- rhombohedral BiAlO₃, +2% biaxial strain in the (10-10) plane, other dimensions held: DFT (r2SCAN) (remark: doubtful: two programs disagree under PBEsol) energy relative to the unstrained structure 7.672 meV per atom
- U₃Si (I4/mcm): PET-OMat-S (machine-learned potential) relative total energy (Fmmm phase taken as zero) 2.03 meV per atom